First-principles data

Mg3Zn2In [#123]
functional: r2SCAN
interband part of Im ε(ω) at a photon energy of 3 eV: 7.0
interband part of Im ε(ω) at a photon energy of 5 eV: 1.2

Ca4Ag5Zn2 [P2/m]
functional: r2SCAN
C_abs/V of a small sphere in water (400–700 nm): 29 μm²/μm³
C_abs/V of a small sphere in water (700–1350 nm): 6.0 μm²/μm³

InSnF3 [#63]
functional: r2SCAN+rVV10
Pugh ratio (K/G): 1.88
longitudinal sound velocity vL: 2.55 km/s
shear wave velocity: 1.42 km/s
mean acoustic wave velocity: 1.59 km/s
T_Debye: 178 K
glass limit of κ_lat: 0.43 W/m·K

D019 Ni3Al
functional: r2SCAN
real part ε1 of the complex permittivity for 633 nm light: -12
dielectric loss factor ε″ at 633 nm wavelength: 22